Computed values

| Crystal | Space group | Case | Functional | Remark | Result |
|---|---|---|---|---|---|
| substitutional Si_(1−x)Sb_x (Fd-3m, x = 3.12%, [Sb] = 1.5×10²¹ cm⁻³) | - | non-SOC calculation, ordered array of neutral impurities, host at its undoped r2SCAN lattice constants | LAK on r²SCAN geometries | not checked against measurements | impurity scattering potential for electrons (rms matrix element times cell volume) at q = 1.15 Å⁻¹ and 0.13 eV from the conduction band edge 35 eV Å³ |
| hydroxylated monoclinic HfO2(-111), with 2.3 terminal OH and 2.3 bridging OH per nm² | - | O atom (in C9H17HfN2O3; bonded to O and C; one of 2 alike) of the adsorbed product of the step O-Hf(C5H5)(NMe2)2* + O3 → O-Hf(NMe2)2(C5H5O3)* (earlier: HfCp(NMe2)3 binds at O-H and loses NMe2 as HNMe2), coverage 0.76 per nm² | r²SCAN ΔSCF on r²SCAN+rVV10 geometries | not checked against measurements; the product may have lower forms; less sure, as electrons probably drifted into a level that the hole pulls down | ΔEB(O 1s) relative to O-bound O in O₃ gas -3.34 eV; final-state term of the O 1s CLS (ref. O bound to O in gas-phase O₃) -2.00 eV |
| adsorbate-free (111) surface of CoSi₂ with Si/Co/Si as its top three atomic layers | - | C atom (in C6H18N3Si; bonded to 3 H and N; one of 6 alike) of reacted SiH(NMe2)3 (split into C6H18N3Si (on Co and Si) and H (on Co)), areal coverage of 0.91 per square nanometer | r²SCAN on r²SCAN+rVV10 geometries | other products may be lower | ground-state Bader charge of C 0.32 e; final-state partial charge on C from Bader analysis, including the charge of the core hole -0.82 e; extra electrons in the adsorbate's Bader volumes with the core hole relative to the ground state (overestimate of charge transfer) 0.49; peak-to-peak variation of the initial-state carbon 1s shift among like atoms 0.55 eV |
| amorphous-phase InGaZnO₄ | - | Zn atom (bonded to 3 O; to 4 O without the defect; 1.61 Å from the defect) at an O vacancy (charge 0; the missing O was bonded to 1 In and 3 Zn; nearest metals Zn at 1.6 Å, Zn at 1.8 Å, In at 1.9 Å, Zn at 2.5 Å and Ga at 3.3 Å) | DFT-r2SCAN | not checked against measurements; a learned potential made the glass; with the core hole its sign may differ | initial-state Zn 1s core-level binding energy shift relative to the Zn average in the defect-free film 0.60 eV; initial-state zinc 1s core-electron binding energy minus that of the same atom without the defect 1.03 eV |
| amorphous Ta₂O₅ film surface with an areal OH density of 4.7/nm² | - | (benzene)(1,3-cyclohexadiene)ruthenium adsorbed, 1.27 nm² surface unit cell, gas-phase pressure of 10 Pa | transition-state theory on rev-vdW-DF2//r²SCAN+rVV10 | not checked against measurements; one patch of a glass that a learned potential made; the slab has a lower form | log₁₀ of the equilibrium fractional surface coverage of the undissociated molecule at 250 °C, reactions excluded -4.9 |
| otherwise clean GaN(11-20) | - | reaction OH* → O* + H* (decomposition of an adsorbed fragment; the group's H moves to a surface N atom that is three or more bonds from its site, and its O atom bonds to a surface Ga atom that is two bonds from its site) at two bonded surface atoms (Ga-OH and N-H), A_cell = 1.14 nm² | r²SCAN+rVV10 | this method missed its lab check on barriers | activation barrier (from the start of the path) 1.40 eV; reverse barrier 0.12 eV |
| α-quartz SiO2 | P3221 | C on Si's site next to interstitial Li, charge -1, atom: Li with 3 O at 1.74 to 2.32 Å, part of the defect | DFT-r2SCAN | - | ground-state Bader charge of Li 0.86 e |
| beta-Si3N4 | P63/m | B on Si's site next to C on Si's site, in its lowest form at each charge | DFT-HSE06 | the supercell may bias an open shell's anisotropy; not checked against measurements | hydrostatic strain-induced shift in formation energy for charge state q = +1 at ΔV/V = -1.5%, with EF at the valence band maximum -259 meV; hydrostatic strain-induced shift in formation energy for charge state q = +1 at ΔV/V = +1.5%, with EF at the valence band maximum 240 meV; change in defect formation energy at -2% biaxial strain in the (001) plane for charge state +1, with the Fermi level at the VBM -180 meV; change in defect formation energy at +2% biaxial strain in the (001) plane for charge state +1, with the Fermi level at the VBM 14 meV; ΔE_form (-1% strain, uniaxial stress ∥ [100], q = +1, EF at VBM, most stable orientation) -93 meV; ΔE_form (+1% strain, uniaxial stress ∥ [100], q = +1, EF at VBM, most stable orientation) -41 meV |
| CuAu-ordered GaAlAs₂ | - | fluorine interstitial (Fᵢ), chemically ordered alloy | r²SCAN with HSE06 band edges | a lower state may be missing | max. stable charge state q 1 e; lowest stable net charge -1 e |
| the aqueous half-reaction [Cu(H2NSO3)(H2O)5]⁺ + e⁻ ⇌ [Cu(H2NSO3)(H2O)3] + 2 H2O | - | ligand, in any protonation state: sulfamate | r²SCAN-D4/SMD//B3LYP-D4 with no outer waters and a literature proton hydration energy | the same calculation in ωB97M-V/SMD missed its lab check; the method's mean absolute error on like measurements is 0.26 V | standard-state reduction potential referenced to SHE 0.31 V |
| C/HfN(100) adlayer system with atomic C on the mixed Hf/N termination | - | slab cell with a surface area of 1.03 nm² | r²SCAN+rVV10//rev-vdW-DF2 | not checked against measurements; the program warned about an electronic state | ΔEf per adsorbate at 1.0 nm^-2 vs. CH₄(g) and H₂(g), mean 2.62 eV; ΔEf per adsorbate at 3.9 nm^-2 vs. CH₄(g) and H₂(g), mean 2.43 eV; ΔEf per adsorbate at 5.8 nm^-2 vs. CH₄(g) and H₂(g), mean 2.71 eV |
| short-circuited W(110)/wurtzite AlN(0001)/W(110) capacitor | - | 6 cation layers thick, bcc W strained to match the film, abrupt interfaces, single domain | r²SCAN+rVV10 | not checked against measurements; the film is so thin that its interfaces distort its middle | electric field across the film thickness (negative when opposing the polarisation) 7.1 MV/cm |
| tellurium interstitial embedded in the layer of an unsupported 2H-WTe₂ monolayer | - | - | r²SCAN+rVV10 + spin-orbit coupling | an unsure charge correction; such values missed their lab check | (-/2-) level relative to the valence band maximum 1.43 eV; (-/2-) level's depth below the conduction band minimum -0.57 eV; ε(-1/-2) − E_vac -3.16 eV |
| gas-phase reaction WFCl5 → WFCl4 + Cl | - | - | a collision-limit estimate on ωB97M-V//PBE0-D3(BJ) | not checked against measurements | upper bound on log10(k∞/s⁻¹) at 200 °C -3.8; upper bound on log10(k∞/s⁻¹) at 300 °C -0.1; upper bound on log10(k∞/s⁻¹) at 400 °C 2.5 |
| nitrogen substituting for oxygen in amorphous indium zinc oxide with In:Zn = 1:3 | - | averaged over sites | DFT-r2SCAN | a learned potential made the glass; not checked against measurements, and a related check on crystals missed; the RPA puts such levels lower in energy | (+/-) level's depth below the conduction band minimum 0.44 eV |
| a Si vacancy near the interface of SiO2 on the polar faces of 4H-SiC | - | 5.8 Å into the 4H-SiC from interface 1, the Si face, (0001), of 4H-SiC against SiO2, at a site bonded to 4 C | DFT-HSE06 | one site in one model; one charge is only metastable; this method missed its lab check | ε(-2/-3) − E_VBM, 4H-SiC 3.14 eV; EC − ε(-2/-3) of 4H-SiC 0.00 eV; thermodynamic transition level ε(-2/-3) relative to the valence band maximum of amorphous SiO₂ 5.23 eV; E_CBM(a-SiO₂) − ε(-2/-3) 2.25 eV |
| amorphous Si₂N₂O (1.7 NH₂/nm², 3.4 OH/nm², 3.4 NH/nm²) | - | reaction O-H* + SiHCl3 → O-SiHCl2* + HCl, in-plane cell area 1.18 nm² | r²SCAN+rVV10 | its edge-sharing tetrahedra may be unusually reactive; one patch of a glass that a learned potential made; the slab has a lower form | Si-O distance of the bond formed in the reaction, in the product geometry 1.60 Å |
| B20-type RhGe | - | DFT-r2SCAN optimised crystal structure | LAK + Boltzmann transport with a constant mean free path | not checked against measurements | orbital contribution to the transverse MR ratio (3-axis avg., B·λ = 100 T·nm) 1.8 %; orbital contribution to the transverse MR ratio (3-axis avg., B·λ = 1000 T·nm) 110 %; longitudinal orbital magnetoresistance Δρ/ρ at Bℓ = 100 T nm, averaged over three axes 0.42 %; longitudinal orbital magnetoresistance Δρ/ρ at Bℓ = 1000 T nm, averaged over three axes 12 % |
| sublimation 1/2 Ga2(NMe2)4(Me)2(s) → GaC5H15N2(g) | - | molecular crystal in P21/c with Z = 4 in the primitive cell, ordered approximant of a disordered structure | PBE0-D4//rev-vdW-DF2 | the same calculation in rev-vdW-DF2 missed its lab check on differences between like compounds | electronic sublimation energy (no vibrational corrections) 136.8 kJ/mol; heat of sublimation at 298 K 131.6 kJ/mol |
| Si_3≡Si• defect near the interface of SiO₂ on Si-strained Si₀.₇₅Ge₀.₂₅(001) | - | 0.8 Å into the Si0.75Ge0.25 from interface 2, total charge 0, reaction: Si• + HF → Si-F + H | DFT-HSE06 | one path at one site in one model; the released atom ends up bonded, not free; the products have a lower arrangement; not checked against measurements | reverse barrier 1.36 eV; total-energy change from initial to final state -0.27 eV |
| Si | Fd3̄m | decohesion at a (100) layer of bismuth atoms substituting for silicon, 1.69 Bi atoms/nm² (1 per 4 primitive in-plane cells), charge-neutral supercell, cleavage plane between atomic layers 1.36 Å apart, Bi in the crystal prior to cleavage | DFT-r2SCAN | on a k-mesh that may miss the band edges | calculated bandgap with any defect states taken into account 0.00 eV |
| the aqueous conversion of [Hg(OH)(H2O)2]⁺ (distorted T-shaped, singlet) to [Hg(OH)(H2O)]⁺ (linear, singlet) | - | balanced by liquid water | ωB97M-V/SMD//B3LYP-D4 with no outer waters | not checked against measurements | standard free energy change ΔG° at 25 °C 2.3 kJ/mol |
| VSi₂ | P6₂22 | hydrogen interstitial (Hᵢ), most stable position, H coordination: 2 V + 2 Si | DFT-r2SCAN | - | QTAIM atomic charge q(H) -0.69 e; hydrogen atomic volume V from Bader partitioning 4.1 Å^3 |
| Ga(OH)₂(H₂O)–PH₂ + H2O (aqueous Ga–P cleavage assisted by NH₃, GaP cluster model) | - | 3 additional explicit water molecules, 1 M etchant, hydrolysis | PBE0-D3(BJ)/SMD//B3LYP-D4 | this method missed its lab check; the change with temperature is unreliable; the metal has fewer neighbors than in many solids, so may react far more easily than its film; the metal may hold too few waters; ωB97M-V's barriers on metals are below measured ones | log10 of the Eyring rate constant per bond (s⁻¹) at 80 °C and 1 M etchant 2.0 |